According to r2SCAN meta-GGA, an atomically thin sheet of monoclinic TaMn2S6 (C2/m) (number of layers: 1) has a density of states within about 0.2 eV of the Fermi energy of 0.357 states/eV per atom, a spin polarization near E_F of -58.91 % and a largest local spin magnetic moment μ_spin of 2.822 μB.

At the DD-RSH-CAM level, a Cd_Na center in triclinic Na2MgH4Se2O10 (P-1) (1 in every 4 substituted) shows a calculated energy gap between occupied and unoccupied states of 4.969 eV, a net spin magnetic moment per cell of 1 μB and a largest local spin magnetic moment μ_spin of 0.540 μB.

According to PBEsol+D3(BJ), a neutral H vacancy (site 1 of 2) in Cs5H4Br (C2/m) (30-atom cell, from the pure elements) (remark: doubtful: it includes the strain energy of another functional's geometry) has a formation energy of 1.39 eV.

According to DFT (PBEsol), orthorhombic CrWTiHf2N5 (Imm2) (remark: doubtful: the cell and its end members may not have kept one structure) has a mixing enthalpy with respect to Imm2 Cr2TiHf2N5 and Imm2 W2TiHf2N5 of -2.080 meV per atom.

According to HSE03, Si7GeSn6 (Imm2) has a calculated energy gap between occupied and unoccupied states of 0.198 eV.

According to r2SCAN meta-GGA, monoclinic Ba2InTe4 (P21/m) has a mean Te NN distance of 2.792 angstrom.

At the HSE06 hybrid DFT level, rhombohedral KScS2 (R-3m) shows a calculated band gap of 2.82 eV.

At the HSE06 hybrid DFT level, trigonal PtB (P-3m1) shows a calculated band gap of 0.00 eV.

According to DFT (PBEsol), FeCo2Ni2 (P-1) has an average volume per atom of 10.5 Å³ per atom.

At the HSE06 hybrid DFT level, a neutral B interstitial in Hf2Ta3VC6 (C2/m) (36-atom cell) shows a density of states within about 0.4 eV of the Fermi energy of 0.223 states/eV per atom.

According to DFT (PBEsol), a neutral Ta vacancy (site 2 of 5) in Ta5Nb3C4 (Cm) (36-atom cell) has a density of states within about 0.4 eV of the Fermi energy of 0.470 states/eV per atom.

At the PBEsol+DMFT level, trigonal MgSnCoF6 (P312) shows a long-time d-shell moment in the paramagnet (maximum over sites) of 2.929 μB and a max. instantaneous d moment of 2.940 μB.